Task: estimate the r2SCAN with spin–orbit coupling result for electrons in the conduction band of SrP2O6 (space group P21/c, monoclinic).
Answer: Seebeck coefficient at 300 K (doping 1e+18 per cm³) -407 μV/K, Seebeck coefficient at 300 K (doping 1e+19 per cm³) -216 μV/K and Seebeck coefficient at 300 K (doping 1e+20 per cm³) -69 μV/K

Task: estimate the r2SCAN with spin–orbit coupling result for electrons in the conduction band of silver tantalum telluride (Ag3TaTe4) (space group P-43m, cubic) (remark: The undoped crystal's own electrons and holes change the coefficient by 10 μV/K or more up to 10¹⁸ per cm³ at 900 K, and the second set's often at heavier doping and lower temperature too. Those values hang on the gap, and on giving electrons and holes the same relaxation time. r2SCAN usually makes a gap too narrow. HSE06 gives these bands a gap of 1.75 eV).
Answer: Seebeck coefficient at 300 K (doping 1e+18 per cm³) -618 μV/K, Seebeck coefficient at 300 K (doping 1e+19 per cm³) -420 μV/K, Seebeck coefficient at 300 K (doping 1e+20 per cm³) -227 μV/K and Seebeck coefficient at 300 K (doping 1e+21 per cm³) -65 μV/K

Task: estimate the HSE06 with spin–orbit coupling result for electrons in La4TiO4Se4 (space group C2/m).
Answer: Seebeck coefficient at 300 K (doping 1e+18 per cm³) -610 μV/K, Seebeck coefficient at 300 K (doping 1e+19 per cm³) -411 μV/K, Seebeck coefficient at 300 K (doping 1e+20 per cm³) -211 μV/K and Seebeck coefficient at 300 K (doping 1e+21 per cm³) -12 μV/K

Q: What does r2SCAN with spin–orbit coupling give for holes in MgSeO4 (space group Cmcm)?
A: The Seebeck coefficient at 300 K (doping 1e+18 per cm³) is 653 μV/K, the Seebeck coefficient at 300 K (doping 1e+19 per cm³) is 455 μV/K, the Seebeck coefficient at 300 K (doping 1e+20 per cm³) is 265 μV/K and the Seebeck coefficient at 300 K (doping 1e+21 per cm³) is 126 μV/K.

Task: estimate the r2SCAN with spin–orbit coupling result for electrons in the conduction band of AgAsS (space group Pnma, orthorhombic) (remark: The undoped crystal's own electrons and holes change the coefficient by 10 μV/K or more up to 10¹⁹ per cm³ at 300 K, up to 10¹⁹ at 600 K and up to 10²⁰ at 900 K, and the second set's often at heavier doping and lower temperature too. Those values hang on the gap, and on giving electrons and holes the same relaxation time. r2SCAN usually makes a gap too narrow. HSE06 gives these bands a gap of 0.60 eV).
Answer: Seebeck coefficient at 300 K (doping 1e+18 per cm³) -145 μV/K, Seebeck coefficient at 300 K (doping 1e+19 per cm³) -251 μV/K, Seebeck coefficient at 300 K (doping 1e+20 per cm³) -112 μV/K and Seebeck coefficient at 300 K (doping 1e+21 per cm³) -34 μV/K

Q: What does r2SCAN with spin–orbit coupling give for hole carriers in thallium aluminum molybdenum oxide (TlAlMo2O8) (space group P-3m1, trigonal)?
A: The Seebeck coefficient at 300 K (doping 1e+18 per cm³) is 710 μV/K, the Seebeck coefficient at 300 K (doping 1e+19 per cm³) is 512 μV/K, the Seebeck coefficient at 300 K (doping 1e+20 per cm³) is 316 μV/K and the Seebeck coefficient at 300 K (doping 1e+21 per cm³) is 145 μV/K.

Task: estimate the r2SCAN with spin–orbit coupling result for electrons in the conduction band of Ca3AsBr3 (space group Pm-3m, cubic).
Answer: Seebeck coefficient at 300 K (doping 1e+18 per cm³) -520 μV/K, Seebeck coefficient at 300 K (doping 1e+19 per cm³) -324 μV/K, Seebeck coefficient at 300 K (doping 1e+20 per cm³) -144 μV/K and Seebeck coefficient at 300 K (doping 1e+21 per cm³) -42 μV/K

Task: estimate the HSE06 with spin–orbit coupling result for hole carriers in barium silver niobium sulfide (BaAgNbS4) (space group P21/m, monoclinic).
Answer: Seebeck coefficient at 300 K (doping 1e+18 per cm³) 589 μV/K, Seebeck coefficient at 300 K (doping 1e+19 per cm³) 392 μV/K, Seebeck coefficient at 300 K (doping 1e+20 per cm³) 207 μV/K and Seebeck coefficient at 300 K (doping 1e+21 per cm³) 79 μV/K

Task: estimate the HSE06 with spin–orbit coupling result for holes in O3-NaRhO2 (space group R-3m).
Answer: Seebeck coefficient at 300 K (doping 1e+18 per cm³) 786 μV/K, Seebeck coefficient at 300 K (doping 1e+19 per cm³) 588 μV/K, Seebeck coefficient at 300 K (doping 1e+20 per cm³) 390 μV/K and Seebeck coefficient at 300 K (doping 1e+21 per cm³) 193 μV/K

Task: estimate the r2SCAN with spin–orbit coupling result for electrons in MgS (space group R3m).
Answer: Seebeck coefficient at 300 K (doping 1e+18 per cm³) -330 μV/K, Seebeck coefficient at 300 K (doping 1e+19 per cm³) -149 μV/K and Seebeck coefficient at 300 K (doping 1e+20 per cm³) -41 μV/K

Q: What does r2SCAN with spin–orbit coupling give for electrons in the conduction band of MgSb4Se7 (space group C2/m, monoclinic) (remark: The undoped crystal's own electrons and holes change the coefficient by 10 μV/K or more up to 10¹⁸ per cm³ at 600 K and up to 10¹⁹ at 900 K, and the second set's often at heavier doping and lower temperature too. Those values hang on the gap, and on giving electrons and holes the same relaxation time. r2SCAN usually makes a gap too narrow. HSE06 gives these bands a gap of 0.58 eV)?
A: The Seebeck coefficient at 300 K (doping 1e+18 per cm³) is -278 μV/K, the Seebeck coefficient at 300 K (doping 1e+19 per cm³) is -126 μV/K and the Seebeck coefficient at 300 K (doping 1e+20 per cm³) is -43 μV/K.

Task: estimate the HSE06 with spin–orbit coupling result for electrons in the conduction band of NaIO2F2 (space group Cmcm, orthorhombic).
Answer: Seebeck coefficient at 300 K (doping 1e+18 per cm³) -697 μV/K, Seebeck coefficient at 300 K (doping 1e+19 per cm³) -498 μV/K, Seebeck coefficient at 300 K (doping 1e+20 per cm³) -300 μV/K and Seebeck coefficient at 300 K (doping 1e+21 per cm³) -110 μV/K

Q: What does r2SCAN with spin–orbit coupling give for hole carriers in magnesium zinc telluride (MgZnTe2) (space group R3m, rhombohedral)?
A: The Seebeck coefficient at 300 K (doping 1e+18 per cm³) is 465 μV/K, the Seebeck coefficient at 300 K (doping 1e+19 per cm³) is 278 μV/K, the Seebeck coefficient at 300 K (doping 1e+20 per cm³) is 130 μV/K and the Seebeck coefficient at 300 K (doping 1e+21 per cm³) is 36 μV/K.

Q: What does HSE06 with spin–orbit coupling give for hole carriers in platinum lead silicide (Pt5PbSi) (space group P4/mmm, tetragonal)?
A: The Seebeck coefficient at 300 K (doping 1e+18 per cm³) is 0 μV/K, the Seebeck coefficient at 300 K (doping 1e+19 per cm³) is 0 μV/K, the Seebeck coefficient at 300 K (doping 1e+20 per cm³) is 1 μV/K and the Seebeck coefficient at 300 K (doping 1e+21 per cm³) is 3 μV/K.

Task: estimate the HSE06 with spin–orbit coupling result for electrons in Rb2AgTaS4 (space group Fddd).
Answer: Seebeck coefficient at 300 K (doping 1e+18 per cm³) -706 μV/K, Seebeck coefficient at 300 K (doping 1e+19 per cm³) -507 μV/K, Seebeck coefficient at 300 K (doping 1e+20 per cm³) -310 μV/K and Seebeck coefficient at 300 K (doping 1e+21 per cm³) -118 μV/K

Task: estimate the HSE06 with spin–orbit coupling result for holes in Ba(N3)Cl (space group P21/m) (remark: The holes are so heavy that they may hop rather than move in bands, which the calculation assumes).
Answer: Seebeck coefficient at 300 K (doping 1e+18 per cm³) 781 μV/K, Seebeck coefficient at 300 K (doping 1e+19 per cm³) 582 μV/K, Seebeck coefficient at 300 K (doping 1e+20 per cm³) 384 μV/K and Seebeck coefficient at 300 K (doping 1e+21 per cm³) 192 μV/K

Task: estimate the HSE06 with spin–orbit coupling result for hole carriers in lanthanum silver gallium sulfide (La2AgGaS5) (space group Cmc21, orthorhombic).
Answer: Seebeck coefficient at 300 K (doping 1e+18 per cm³) 676 μV/K, Seebeck coefficient at 300 K (doping 1e+19 per cm³) 478 μV/K, Seebeck coefficient at 300 K (doping 1e+20 per cm³) 284 μV/K and Seebeck coefficient at 300 K (doping 1e+21 per cm³) 113 μV/K

Task: estimate the HSE06 with spin–orbit coupling result for hole carriers in RhPSe (space group P213, cubic).
Answer: Seebeck coefficient at 300 K (doping 1e+18 per cm³) 556 μV/K, Seebeck coefficient at 300 K (doping 1e+19 per cm³) 360 μV/K, Seebeck coefficient at 300 K (doping 1e+20 per cm³) 183 μV/K and Seebeck coefficient at 300 K (doping 1e+21 per cm³) 50 μV/K

Q: What does HSE06 with spin–orbit coupling give for electrons in the conduction band of Zr2N2S (space group P63/mmc, hexagonal)?
A: The Seebeck coefficient at 300 K (doping 1e+18 per cm³) is -448 μV/K, the Seebeck coefficient at 300 K (doping 1e+19 per cm³) is -254 μV/K, the Seebeck coefficient at 300 K (doping 1e+20 per cm³) is -93 μV/K and the Seebeck coefficient at 300 K (doping 1e+21 per cm³) is -24 μV/K.

Task: estimate the r2SCAN with spin–orbit coupling result for hole carriers in BaSi2O2N2 (space group Pbcn, orthorhombic).
Answer: Seebeck coefficient at 300 K (doping 1e+18 per cm³) 592 μV/K, Seebeck coefficient at 300 K (doping 1e+19 per cm³) 395 μV/K, Seebeck coefficient at 300 K (doping 1e+20 per cm³) 207 μV/K and Seebeck coefficient at 300 K (doping 1e+21 per cm³) 79 μV/K

Task: estimate the HSE06 with spin–orbit coupling result for hole carriers in NaBS2 (space group R-3c, rhombohedral).
Answer: Seebeck coefficient at 300 K (doping 1e+18 per cm³) 517 μV/K, Seebeck coefficient at 300 K (doping 1e+19 per cm³) 323 μV/K, Seebeck coefficient at 300 K (doping 1e+20 per cm³) 158 μV/K and Seebeck coefficient at 300 K (doping 1e+21 per cm³) 52 μV/K

Task: estimate the r2SCAN with spin–orbit coupling result for electrons in the conduction band of lithium gold oxide (Li3AuO3) (space group P42/mnm, tetragonal).
Answer: Seebeck coefficient at 300 K (doping 1e+18 per cm³) -626 μV/K, Seebeck coefficient at 300 K (doping 1e+19 per cm³) -429 μV/K, Seebeck coefficient at 300 K (doping 1e+20 per cm³) -237 μV/K and Seebeck coefficient at 300 K (doping 1e+21 per cm³) -86 μV/K

Task: estimate the HSE06 with spin–orbit coupling result for hole carriers in silver magnesium scandium fluoride (Ag2MgScF7) (space group Imm2, orthorhombic) (remark: The holes are so heavy that they may hop rather than move in bands, which the calculation assumes).
Answer: Seebeck coefficient at 300 K (doping 1e+18 per cm³) 786 μV/K, Seebeck coefficient at 300 K (doping 1e+19 per cm³) 587 μV/K, Seebeck coefficient at 300 K (doping 1e+20 per cm³) 389 μV/K and Seebeck coefficient at 300 K (doping 1e+21 per cm³) 191 μV/K

Task: estimate the HSE06 with spin–orbit coupling result for electrons in the conduction band of strontium silver arsenide (SrAgAs) (space group P63/mmc, hexagonal).
Answer: Seebeck coefficient at 300 K (doping 1e+18 per cm³) -148 μV/K, Seebeck coefficient at 300 K (doping 1e+19 per cm³) -49 μV/K and Seebeck coefficient at 300 K (doping 1e+20 per cm³) -65 μV/K